Relaxed structures from a DFT study of the reaction MoO2(acac)2* → MoO(acac)2* + O* on Mo(110) precovered with 9.1 NH per nm²

They can include metastable forms and reference structures, such as a clean host or a free molecule. Learned potentials proposed many of the starting structures, and made any amorphous part.

A slab (H16Mo100N16), relaxed in rev-vdW-DF2 with the first 50 atoms held:
132
Lattice="13.6343 0 0 -4.5448 12.8545 0 0 0 25" pbc="T T F"
Mo 0 0 6
Mo 2.727 0 6
Mo 5.454 0 6
Mo 8.181 0 6
Mo 10.907 0 6
Mo -0.909 2.571 6
Mo 1.818 2.571 6
Mo 4.545 2.571 6
Mo 7.272 2.571 6
Mo 9.998 2.571 6
Mo -1.818 5.142 6
Mo 0.909 5.142 6
Mo 3.636 5.142 6
Mo 6.363 5.142 6
Mo 9.089 5.142 6
Mo -2.727 7.713 6
Mo 0 7.713 6
Mo 2.727 7.713 6
Mo 5.454 7.713 6
Mo 8.181 7.713 6
Mo -3.636 10.284 6
Mo -0.909 10.284 6
Mo 1.818 10.284 6
Mo 4.545 10.284 6
Mo 7.272 10.284 6
Mo 0.909 1.286 8.226
Mo 3.636 1.286 8.226
Mo 6.363 1.286 8.226
Mo 9.089 1.286 8.226
Mo 11.816 1.286 8.226
Mo 0 3.856 8.226
Mo 2.727 3.856 8.226
Mo 5.454 3.856 8.226
Mo 8.181 3.856 8.226
Mo 10.907 3.856 8.226
Mo -0.909 6.427 8.226
Mo 1.818 6.427 8.226
Mo 4.545 6.427 8.226
Mo 7.272 6.427 8.226
Mo 9.999 6.427 8.226
Mo -1.818 8.998 8.226
Mo 0.909 8.998 8.226
Mo 3.636 8.998 8.226
Mo 6.363 8.998 8.226
Mo 9.089 8.998 8.226
Mo -2.727 11.569 8.226
Mo 0 11.569 8.226
Mo 2.727 11.569 8.226
Mo 5.454 11.569 8.226
Mo 8.181 11.569 8.226
Mo 8.197 0.012 10.437
Mo 10.915 0.013 10.449
Mo 1.776 2.558 10.449
Mo 3.545 5.135 10.45
Mo 6.272 5.137 10.447
Mo -3.556 10.295 10.435
Mo 1.873 10.305 10.443
Mo 7.359 10.297 10.435
Mo -1.809 12.844 10.403
Mo 0.018 0.005 10.451
Mo 4.503 2.55 10.457
Mo 7.243 2.557 10.473
Mo 9.966 2.565 10.468
Mo 12.68 2.561 10.473
Mo 0.811 5.142 10.452
Mo 9.002 5.132 10.453
Mo 11.73 5.134 10.464
Mo -0.019 7.724 10.453
Mo 2.696 7.747 10.469
Mo 8.166 7.744 10.467
Mo 10.896 7.74 10.47
Mo 5.437 7.751 10.464
Mo -0.829 10.293 10.452
Mo 4.613 10.328 10.457
Mo 0.921 12.846 10.463
Mo 1.054 1.266 12.624
Mo -2.636 11.587 12.569
Mo 0.028 11.64 12.626
Mo 5.632 11.558 12.602
Mo 8.298 11.577 12.563
Mo 11.947 1.305 12.702
Mo 3.666 1.359 12.651
Mo 6.4 1.385 12.689
Mo 2.589 3.966 12.699
Mo -1.374 6.391 12.704
Mo 6.804 6.406 12.69
Mo 9.532 6.39 12.703
Mo 1.329 6.454 12.702
Mo 4.068 6.452 12.688
Mo -1.536 9.043 12.678
Mo 3.987 9.05 12.663
Mo 9.396 9.041 12.7
Mo 1.218 9.137 12.707
Mo 6.692 9.058 12.706
Mo 2.837 11.662 12.72
Mo 9.177 1.29 12.768
Mo -0.102 3.865 12.766
Mo 5.288 3.925 12.757
Mo 8.011 3.883 12.775
Mo 10.749 3.86 12.771
N 5.39 7.742 13.74
N -0.083 7.78 13.739
N 2.652 7.791 13.737
N 8.113 7.723 13.76
N 10.831 7.73 13.751
N -0.223 2.132 13.952
N 5.002 2.201 13.967
N 7.802 2.186 13.989
N 10.614 2.152 13.995
N -1.474 4.786 14.002
N 1.267 4.821 14.008
N 6.675 4.832 14.022
N 9.415 4.8 14.016
N 3.942 4.855 13.987
N 1.396 10.825 13.983
N 4.313 12.389 13.959
H 5.399 7.729 14.77
H 8.135 7.702 14.79
H 10.855 7.728 14.781
H -0.084 7.766 14.771
H 2.688 7.792 14.768
H -0.268 2.139 14.977
H 7.711 2.214 15.011
H 10.606 2.197 15.021
H 4.978 2.255 14.99
H -1.519 4.797 15.028
H 1.291 4.796 15.035
H 6.634 4.838 15.049
H 9.37 4.795 15.043
H 3.866 4.865 15.011
H 1.372 10.868 15.008
H 4.339 12.448 14.983
